Computed values

| compound | space group | functional | volume [Å³/atom] |
|---|---|---|---|
| AlBePTe | R3m | r2SCAN | 22 |